{"formula": "defect complex V_O + 2 H near the heterointerface of an amorphous HfO₂ film on amorphous SiO₂", "case": "5.5 Å into the amorphous SiO2 from interface 1", "xc": "DFT (r2SCAN)", "remark": "one site in one model; the passivant doesn't stay bonded at the defect; its depth differs with its charge; not checked against measurements", "BE (positive if bound) vs. 2 separate interstitial H 4.0 Å into a-SiO₂, E_F set at the a-HfO₂ VBM [eV]": -0.26}